gaseous LaH⁺, doublet, cation of: lanthanum monohydride
functional: ωB97X-D3(BJ)
La-H internuclear distance: 2.042 angstrom